r2SCAN+rVV10 predicts that the (110) face of ordered Ge0.5Si0.5S2 [I-4, tetragonal] has an adsorption energy of undissociated H2O with the run's XC functional of -0.92 eV. B3LYP gives Ca7Zn24PtO32 [P1] a formation enthalpy of -1.87 eV per atom. r2SCAN+rVV10 gives ZrAsTe [Immm, orthorhombic] a shear elastic modulus of 47 GPa and a Young's modulus E of 116 GPa. r²SCAN predicts that the (210) face of LiMg6ScO8 [Fm-3m, cubic] has a surface formation energy of 1.72 J m-2.